amorphous In-Ga-Zn oxide (In:Ga:Zn = 1:2:1), O atom (neighbours Ga at 1.78 Å (which has 4 O), Ga at 1.80 Å (4 O); 3.77 Å from the defect) at an O vacancy (charge 0; the missing O was bonded to 1 In and 2 Ga; nearest metals Ga at 1.4 Å, Ga at 1.5 Å, In at 3.3 Å, In at 3.4 Å and Ga at 3.5 Å)
functional: DFT (r2SCAN)
remark: such values missed their lab check; a learned potential made the glass; includes a lasting rearrangement of the glass
quadrupole coupling C_Q of ¹⁷O: -7.43 MHz
field-gradient asymmetry η: 0.24

($\bar{1}$11) facet of monoclinic HfO$_{2}$ hydroxylated to 2.3 terminal and 2.3 bridging OH sites per nm², band of the rock of CH2 bonded to C and Si (mixed with the rock of CH2 bonded to two C; the lower in wavenumber of 2 such; one mode per cell) at the reacting site after the step O-H* + Si(nPr)Cl3 → O-Si(nPr)Cl2* + HCl, simulation cell of 1.3 nm²
functional: rev-vdW-DF2
remark: such values missed their lab check in r2SCAN+rVV10; the product may have lower forms
harmonic wavenumber: 690 cm-1